Simulation summary

According to ωB97X-D3(BJ), gaseous YBr2(NH2) (name: amidodibromoyttrium) has a zero-point energy of 0.705 eV, a lowest harmonic wavenumber of 49 cm-1 and a highest harmonic wavenumber of 3628 cm-1.
At the ωB97X-D3(BJ) level, gaseous dmbd (name: 2,3-dimethyl-1,3-butadiene) shows a zero-point energy of 3.890 eV.
At the ωB97X-D3(BJ) level, gaseous Ir(MeCp)(CO)⁺ (doublet, cation of: carbonyl(methylcyclopentadienyl)iridium) shows a zero-point energy of 3.299 eV.
According to ωB97X-D3(BJ), gaseous ZnMe(OSiMe3)⁺ (doublet, cation of: methyl(trimethylsiloxo)zinc) has a zero-point energy of 4.056 eV.
At the ωB97X-D3(BJ) level, gaseous i-C3F7I⁻ (doublet, anion of: heptafluoro-2-iodopropane) shows a zero-point energy of 1.004 eV.
According to ωB97X-D3(BJ), gaseous ZnH(OMe)⁺ (doublet, cation of: hydrido(methoxo)zinc) has a zero-point energy of 1.211 eV, a lowest harmonic wavenumber of 97 cm-1 and a highest harmonic wavenumber of 3172 cm-1.
According to ωB97X-D3(BJ), gaseous CoCl2(NH2)⁺ (sextet, cation of: amidodichlorocobalt) has a zero-point energy of 0.731 eV, a lowest harmonic wavenumber of 51 cm-1 and a highest harmonic wavenumber of 3549 cm-1.
At the ωB97X-D3(BJ) level, gaseous GaBr3(NHMe2)⁺ (doublet, cation of: tribromo(dimethylamine)gallium) shows a zero-point energy of 2.712 eV.
According to ωB97X-D3(BJ), gaseous MoH2F3⁻ (triplet, anion of: trifluorodihydridomolybdenum) has a zero-point energy of 0.484 eV, a lowest harmonic wavenumber of 74 cm-1 and a highest harmonic wavenumber of 1965 cm-1.
At the ωB97X-D3(BJ) level, gaseous YBr2⁻ (singlet, anion of: yttrium dibromide) shows a zero-point energy of 0.030 eV.
According to ωB97X-D3(BJ), gaseous SeMeCl⁻ (doublet, anion of: chloro(methyl)selenium) has a zero-point energy of 1.020 eV, a lowest harmonic wavenumber of 100 cm-1 and a highest harmonic wavenumber of 3170 cm-1.
According to ωB97X-D3(BJ), gaseous AsO2Br (name: bromodioxoarsenic) has a zero-point energy of 0.196 eV.